First-principles data

We ran r2SCAN+U on cubic perovskite AgNiF<sub>3</sub> and found that its Ni–F nearest-neighbor distance is 1.97 angstrom and its Ag–F nearest-neighbor distance is 2.79 angstrom.
When Ra<sub>4</sub>SbBr<sub>4</sub> [C2/m] is calculated with r2SCAN+rVV10, the Ra–Br nearest-neighbor distance is 3.39 angstrom and the Ra–Sb nearest-neighbor distance is 3.44 angstrom.
We ran DFT (r2SCAN) on Tl<sub>2</sub>CdIn<sub>3</sub>F<sub>12</sub> [R-3m] and found that its In–F nearest-neighbor distance is 2.09 angstrom, its Cd–F nearest-neighbor distance is 2.26 angstrom and its Tl–F nearest-neighbor distance is 2.87 angstrom.
We ran DFT (r2SCAN) on BaPt<sub>2</sub>GeBi [P2<sub>1</sub>/m] and found that its Pt–Ge nearest-neighbor distance is 2.48 angstrom, its Pt–Bi nearest-neighbor distance is 2.89 angstrom and its Ba–Pt nearest-neighbor distance is 3.21 angstrom.
We ran DFT (r2SCAN) on Sr<sub>2</sub>Y<sub>3</sub>Sn<sub>4</sub> [P2<sub>1</sub>/c] and found that its Sn–Sn nearest-neighbor distance is 3.00 angstrom, its Y–Sn nearest-neighbor distance is 3.12 angstrom and its Sr–Sn nearest-neighbor distance is 3.38 angstrom.
We ran DFT (r2SCAN) on LaMo6Se8 [R-3] and found that its Mo–Se nearest-neighbor distance is 2.52 angstrom and its La–Se nearest-neighbor distance is 2.93 angstrom.
When La<sub>2</sub>MgNi<sub>2</sub> [Cmmm] is calculated with DFT (r2SCAN), the Ni–Ni nearest-neighbor distance is 2.48 angstrom, the La–Ni nearest-neighbor distance is 2.94 angstrom and the Mg–Ni nearest-neighbor distance is 3.06 angstrom.
We ran DFT (r2SCAN) on Ca<sub>3</sub>Ir<sub>4</sub>Ge<sub>4</sub> [I-43m] and found that its Ir–Ge nearest-neighbor distance is 2.34 angstrom and its Ca–Ge nearest-neighbor distance is 3.11 angstrom.
When BaCaMg [I4mm] is calculated with DFT (r2SCAN), the Ca–Mg nearest-neighbor distance is 3.44 angstrom and the Ba–Mg nearest-neighbor distance is 3.78 angstrom.
We ran r2SCAN+rVV10 on C<sub>6</sub>H<sub>7</sub>N<sub>3</sub> [P2<sub>1</sub>/c] and found that its C–H nearest-neighbor distance is 1.08 angstrom, its C–N nearest-neighbor distance is 1.16 angstrom and its C–C nearest-neighbor distance is 1.40 angstrom.
When Mg2Pd2Si3 [C2/m] is calculated with DFT (r2SCAN), the Si–Si nearest-neighbor distance is 2.41 angstrom, the Pd–Si nearest-neighbor distance is 2.45 angstrom and the Mg–Pd nearest-neighbor distance is 2.73 angstrom.
When Mg2In3Bi [P-1] is calculated with DFT (r2SCAN), the Mg–Bi nearest-neighbor distance is 2.96 angstrom, the In–In nearest-neighbor distance is 2.98 angstrom and the Mg–In nearest-neighbor distance is 3.01 angstrom.
When SnVSe<sub>2</sub> [P-6m2] is calculated with DFT (r2SCAN), the V–Se nearest-neighbor distance is 2.50 angstrom and the Sn–Se nearest-neighbor distance is 2.95 angstrom.
We ran r2SCAN+U on Cs3Ac3PuO8 [R-3m] and found that its Pu–O nearest-neighbor distance is 2.28 angstrom, its Ac–O nearest-neighbor distance is 2.51 angstrom and its Cs–O nearest-neighbor distance is 3.17 angstrom.
When K<sub>4</sub>BaU<sub>3</sub>O<sub>12</sub> [Im-3m] is calculated with DFT (r2SCAN), the U–O nearest-neighbor distance is 1.91 angstrom, the Ba–O nearest-neighbor distance is 2.51 angstrom and the K–O nearest-neighbor distance is 3.12 angstrom.
We ran r2SCAN+U on CaCu3MnRu3O12 [R-3] and found that its Cu–O nearest-neighbor distance is 1.91 angstrom, its Ru–O nearest-neighbor distance is 1.95 angstrom, its Mn–O nearest-neighbor distance is 2.03 angstrom and its Ca–O nearest-neighbor distance is 2.60 angstrom.
We ran DFT (r2SCAN) on MgCuAl [Fmmm] and found that its Cu–Cu nearest-neighbor distance is 2.47 angstrom, its Cu–Al nearest-neighbor distance is 2.56 angstrom and its Mg–Cu nearest-neighbor distance is 2.68 angstrom.
When AgAsSe<sub>3</sub>F<sub>6</sub> [C2/m] is calculated with r2SCAN+rVV10, the As–F nearest-neighbor distance is 1.73 angstrom, the Se–Se nearest-neighbor distance is 2.34 angstrom and the Ag–Se nearest-neighbor distance is 2.63 angstrom.
We ran DFT (r2SCAN) on Ca<sub>2</sub>AgGa [Amm2] and found that its Ag–Ga nearest-neighbor distance is 2.76 angstrom, its Ca–Ag nearest-neighbor distance is 3.06 angstrom and its Ca–Ga nearest-neighbor distance is 3.12 angstrom.
We ran DFT (r2SCAN) on ordered LiBa<sub>0.5</sub>Ca<sub>0.5</sub>P [P-3m1] and found that its Li–P nearest-neighbor distance is 2.57 angstrom, its Li–Ca nearest-neighbor distance is 2.91 angstrom and its Ba–P nearest-neighbor distance is 3.39 angstrom.
When MgIn5Sn4 [P4/mmm] is calculated with DFT (r2SCAN), the Mg–Sn nearest-neighbor distance is 3.06 angstrom, the In–In nearest-neighbor distance is 3.14 angstrom and the In–Sn nearest-neighbor distance is 3.22 angstrom.
When (C4H6O2N2)(C2H2O4)·2H2O [P-1] is calculated with r2SCAN+rVV10, the H–O nearest-neighbor distance is 0.98 angstrom, the H–N nearest-neighbor distance is 1.03 angstrom, the C–H nearest-neighbor distance is 1.09 angstrom and the C–O nearest-neighbor distance is 1.22 angstrom.
When Cs<sub>2</sub>SrCrI<sub>6</sub> [C2/m] is calculated with r2SCAN+U+rVV10, the Cr–I nearest-neighbor distance is 2.80 angstrom, the Sr–I nearest-neighbor distance is 3.20 angstrom and the Cs–I nearest-neighbor distance is 3.89 angstrom.
When KNa<sub>9</sub>Tl<sub>3</sub> [C2/m] is calculated with DFT (r2SCAN), the Na–Tl nearest-neighbor distance is 3.25 angstrom, the Na–Na nearest-neighbor distance is 3.38 angstrom and the K–Na nearest-neighbor distance is 3.96 angstrom.